## TiZr₂SiO₈ (Cmm2, no. 35), neutral Vac_Ti, 48-atom cell, μ_i = μ_i(pure element)
PBEsol results
remark: doubtful
defect formation energy: 14.13 eV

## ordered Ba₀.₇₅Sr₀.₂₅Po (Pm3̄m, no. 221)
PET-MAD-S 1.6 (machine-learned potential) results
transverse speed of sound in a polycrystal: 1.633 km/s
elastic Debye temperature: 152.9 K

## Al₄Y₅La (1 1 0) (P4/mmm, no. 123), 10.0 Å thick
PET-OMat-S (machine-learned potential) results
surface energy: 0.94 J/m2

## AlB2-type Zn₂Sc
HSE06 results
density of states within about 0.4 eV of the Fermi level: 0.475 states/eV per atom

## CaY3 (P-6m2), (11-20) surface, 7.2 Å film
TM results
density of states within about 0.2 eV of the Fermi level: 2.022 states/eV per atom

## IrTiO₄ (Pmn2₁, no. 31), neutral Vac_Ir, 48-atom cell, μ_i = μ_i(pure element)
r2SCAN+D3(BJ)-ATM results
defect formation energy: 3.39 eV

## HfSc3Zn2Al6 (R3m)
HSE06 results
remark: doubtful: it includes the strain energy of another functional's geometry
energy of mixing from Sc2ZnAl3 and Hf2ZnAl3 in the R-3m structure: 12.69 meV/atom

## Al₂GaIn₂As₅ (0 1 0) (Imm2, no. 44), 8.3 Å thick
LDA results
remark: doubtful: it includes the strain energy of another functional's geometry
surface energy: 0.78 J/m2

## V3W (Fm-3m), neutral W vacancy, 32-atom cell
BEEF-vdW results
density of states within about 0.4 eV of the Fermi level: 1.366 states/eV per atom

## ZnCuMg₄, (100) surface slab, about 13 Å thick, with indium in place of the outermost magnesium
HSE06 results
work function: 4.14 eV

## Sr2CdSb2 (Cmc21), (100) surface, 7.1 Å film
HISS results
calculated smallest direct gap: 1.001 eV

## Li3ZnAg3 (Amm2)
r2SCAN results
density of states within about 0.4 eV of the Fermi level: 0.285 states/eV per atom
energy of mixing from Li4Ag3 and Zn4Ag3 in the I4/mmm structure: -45.10 meV/atom

## Ta₃O₇F (Cmmm, no. 65)
EV93 results
calculated widest gap near the Fermi level: 2.630 eV
calculated gap between filled and empty levels: 2.630 eV

## ordered ZnSe₀.₅Te₀.₅ (P3m1, no. 156), neutral Vac_Te (site 3 of 4), supercell of 48 atoms
BEEF-vdW results
calculated widest gap near the Fermi level: 0.479 eV
calculated gap between filled and empty levels: 0.479 eV
expt.: undoped ZnSe0.5Te0.5 (alloy, F-43m): band gap = 2.3 eV

## Nb6SnS8 (P-3), O substituting for S (6-fold site), 1 in 16
HSE06 results
remark: doubtful: this method may have relaxed the cell to another structure than the given one
substitution energy: -0.26 eV

## Al₃Ga₅As₂Sb₆ (Pm, no. 6), neutral Ga_Sb (site 6 of 6), 32-atom cell, μ_i = μ_i(pure element)
GAM results
remark: doubtful
defect formation energy: 1.12 eV

## double perovskite CuIrSr₂O₆
PBEsol results
remark: not the ground state
transverse speed of sound in a polycrystal: 2.563 km/s
elastic Debye temperature: 373.4 K

## fcc Fe, Au_Fe, 1 of 27 replaced
HSE06 results
remark: doubtful: it includes the strain energy of another functional's geometry
substitution energy: 0.22 eV

## NaGeP (112̄0) (P6₃mc, no. 186), 5.4 Å thick
HSE06 results
calculated band gap: 1.50 eV

## hexagonal perovskite Ta₄Ba₅O₁₅, Bi_Ta (3-fold site), 1 of 4 replaced
LDA results
remark: doubtful: it includes the strain energy of another functional's geometry
substitution energy: 8.28 eV

## Zr3GeO8 (I-42m), Pb substituting for Ge, 1 in 4
HSE06 results
lattice constant a: 5.035 Å
lattice constant c: 10.48 Å
mean distance from the doped site to its 4 nearest neighbours: 2.018 Å
change in volume per atom: 1.686 %

## Al₆GaIn₃As₆Sb₄ (C2, no. 5)
HSE06 results
mean distance from Ga to its 4 nearest neighbours: 2.490 Å
mean distance from In to its 4 nearest neighbours: 2.639 Å

## AlCoMn₂ (F4̄3m, no. 216)
MS-B86bl results
energy of formation: -0.16 eV/atom

## Pd₅Fe, (010) surface slab, about 11 Å thick, with platinum in place of the outermost palladium
HSE03 results
spin polarisation near the Fermi level: -44.30 %
largest spin moment on one atom: 3.810 μB